DFT results

r2SCAN+rVV10 run on Be4GeTe5 (P3m1) finished: shear modulus μ = 38 GPa, elastic modulus = 92 GPa
r2SCAN with independent particles and HSE06's gap, at long wavelengths run on LaMgZnNbN4 (P3_1) finished: static birefringence Δn (IPA) = 0.007, n(0) (IPA) = 2.51